α-cristobalite SiO2(101) with 4.9 single silanols per nm², band of the antisymmetric C-H stretch of CH3 bonded to O (6 modes per cell) at the reacting site before the step O-Hf(OMe)3* + H2O → O-Hf(OH)(OMe)2* + MeOH (earlier: Hf(OMe)4 monomer binds at O-H and loses OMe as MeOH), 1.6 nm² cell by r²SCAN+rVV10 (remark: such values missed their lab check in r2SCAN+rVV10) → harmonic wavenumber of the band's lowest mode 3053 cm-1, harmonic wavenumber of the band's highest mode 3075 cm-1